Relaxed structures from a DFT study of the aqueous cleavage of the Si-N bond of Si(OSiH3)2(NH2)-NHSiH3 (a cluster model of silicon oxynitride) by HF2⁻ with NH4⁺; 3 further explicit waters, its parts already together

They can include metastable forms and fragments. Learned potentials proposed many of the starting structures.

The reactants' complex (2 F, 23 H, 3 N, 5 O and 4 Si atoms, singlet), relaxed in B3LYP-D4 in a continuum of water:
37
pbc="F F F"
N 1.35 -0.516 -0.627
Si 0.511 1.071 -0.655
O -0.135 1.276 -2.111
Si -0.292 1.24 -3.751
O 1.71 2.118 -0.374
Si 2.261 3.429 0.467
N -0.728 1.078 0.487
Si -2.391 1.523 0.257
F -0.295 -2.626 -0.547
F 2.437 -0.998 1.707
N -1.423 -2.134 1.807
O -2.021 -1.762 -2.345
O 1.715 -3.517 1.11
O 0.329 -0.24 2.94
H 2.054 -0.607 -1.369
H 1.86 -0.671 0.303
H -1.735 1.226 -4.076
H 0.371 0.028 -4.283
H 0.343 2.452 -4.318
H 2.392 4.571 -0.467
H 1.306 3.764 1.549
H 3.583 3.09 1.04
H -0.462 0.821 1.446
H -3.084 0.596 -0.676
H -2.52 2.892 -0.302
H -3.05 1.461 1.582
H 0.468 -0.168 3.896
H -2.373 -1.759 1.722
H -0.814 -1.442 2.306
H -1.021 -2.33 0.847
H -1.462 -3.004 2.346
H -2.424 -0.975 -1.95
H -1.382 -2.086 -1.661
H 0.688 -1.334 -0.709
H 0.999 -3.312 0.472
H 1.206 -0.529 2.544
H 2.031 -2.625 1.393

The products' complex (2 F, 23 H, 3 N, 5 O and 4 Si atoms, singlet), relaxed in B3LYP-D4 in a continuum of water:
37
pbc="F F F"
N 1.761 -1.555 1.606
Si 0.896 0.204 1.493
O 1.909 0.69 2.72
Si 2.085 2.08 3.585
O -0.52 -0.571 1.895
Si -2.036 -0.086 2.309
N -2.78 0.957 -1.806
Si -2.888 -0.777 -1.669
F 0.115 1.736 1.452
F 2.203 -1.419 -1.666
N 0.037 1.637 -2.166
O 0.682 -3.248 -0.637
O 1.36 0.38 -0.079
O 1.118 -0.427 -3.798
H 1.347 -2.244 0.957
H 2.765 -1.515 1.405
H 3.178 1.845 4.559
H 0.846 2.416 4.327
H 2.458 3.22 2.713
H -2.695 0.674 1.22
H -2.011 0.753 3.532
H -2.827 -1.311 2.576
H -3.311 1.372 -2.574
H -1.789 -1.25 -0.793
H -4.172 -1.273 -1.103
H -2.72 -1.331 -3.033
H 0.413 1.03 -2.926
H 0.229 2.623 -2.366
H -0.997 1.475 -2.076
H 0.51 1.337 -1.283
H -2.983 1.488 -0.956
H 1.241 -2.576 -1.117
H -0.23 -2.942 -0.755
H 1.667 -1.938 2.55
H 1.744 -0.365 -0.634
H 1.582 -0.839 -3.013
H 1.815 -0.251 -4.447

An intermediate (2 F, 23 H, 3 N, 5 O and 4 Si atoms, singlet), relaxed in B3LYP-D4 in a continuum of water:
37
pbc="F F F"
N 0.355 0.101 1.834
Si -1.154 0.044 0.605
O -2.143 -0.168 1.93
Si -3.764 -0.369 2.13
O -0.49 -1.34 -0.045
Si -1.045 -2.451 -1.127
N -0.764 1.615 -0.007
Si -1.811 2.606 -0.973
F -2.512 -0.037 -0.48
F 2.809 0.607 0.517
N 2.852 -1.97 -0.102
O 1.589 0.963 -1.804
O 1.862 3.035 1.031
O 2.015 -1.542 -2.774
H 0.422 -0.779 2.351
H 1.268 0.249 1.364
H -4.006 -0.501 3.588
H -4.525 0.8 1.626
H -4.248 -1.597 1.453
H -1.227 -1.868 -2.477
H -2.329 -3.041 -0.673
H -0.029 -3.528 -1.197
H 0.003 2.129 0.438
H -3.164 2.792 -0.389
H -1.166 3.943 -1.061
H -1.975 2.088 -2.354
H 2.122 0.859 -0.974
H 3.762 -2.424 0.024
H 2.894 -0.961 0.215
H 2.587 -1.976 -1.114
H 2.146 -2.476 0.442
H 2.733 -1.479 -3.421
H 0.691 1.122 -1.453
H 0.255 0.841 2.534
H 1.888 3.16 1.99
H 1.81 -0.604 -2.523
H 2.291 2.157 0.877

An intermediate (2 F, 23 H, 3 N, 5 O and 4 Si atoms, singlet), relaxed in B3LYP-D4 in a continuum of water:
37
pbc="F F F"
N 0.07 1.052 1.479
Si -0.126 -0.77 0.792
O 1.613 -0.83 0.677
Si 2.564 -2.156 0.497
O -0.325 -2.359 0.169
Si -1.089 -3.73 0.603
N -0.193 -0.057 -1.029
Si -0.741 -1.206 -2.303
F -0.16 -1.263 2.413
F -1.83 -0.492 0.837
N 0.748 3.707 -0.479
O 2.969 1.495 -0.038
O -3.241 1.83 1.033
O -1.641 2.452 -1.213
H -0.731 1.312 2.061
H 0.899 1.112 2.076
H 2.477 -2.738 -0.866
H 3.964 -1.708 0.711
H 2.258 -3.216 1.49
H -2.515 -3.492 0.949
H -0.435 -4.381 1.768
H -1.035 -4.667 -0.548
H 0.746 0.28 -1.274
H -2.056 -1.762 -1.943
H -0.889 -0.385 -3.531
H 0.291 -2.231 -2.537
H 0.164 1.791 0.775
H -0.828 2.939 -0.898
H 0.755 4.304 0.352
H 0.93 4.321 -1.276
H 1.556 3.077 -0.4
H 2.514 0.66 0.215
H 3.377 1.302 -0.894
H -2.858 0.929 1.011
H -4.183 1.711 0.838
H -2.228 2.371 -0.431
H -0.792 0.796 -1.083

An intermediate (2 F, 23 H, 3 N, 5 O and 4 Si atoms, singlet), relaxed in B3LYP-D4 in a continuum of water:
37
pbc="F F F"
N -0.584 -1.302 -2.135
Si -0.56 -0.589 -0.278
O -0.338 0.149 1.309
Si -1.527 0.563 2.356
O -0.162 -2.196 0.251
Si 0.617 -2.767 1.559
N -2.322 -0.897 -0.097
Si -3.047 -2.395 0.289
F -0.902 0.969 -1.007
F 1.127 -0.243 -0.599
N 0.829 2.952 -0.146
O 2.598 3.311 -2.34
O 2.317 0.641 -2.832
O 2.032 1.296 1.869
H -1.051 -2.211 -2.169
H -1.094 -0.68 -2.767
H -2.518 1.507 1.779
H -0.85 1.271 3.479
H -2.251 -0.589 2.946
H 0.72 -4.245 1.421
H 1.998 -2.226 1.683
H -0.09 -2.487 2.836
H -2.95 -0.175 -0.442
H -4.528 -2.207 0.288
H -2.682 -2.931 1.628
H -2.761 -3.492 -0.683
H 1.202 0.772 1.707
H 1.348 2.507 0.64
H 0.118 2.275 -0.485
H 1.492 3.176 -0.922
H 0.371 3.807 0.182
H 3.507 3.499 -2.061
H 3.13 0.125 -2.942
H 0.351 -1.432 -2.532
H 2.592 2.346 -2.568
H 1.963 1.598 2.787
H 1.904 0.298 -2.007
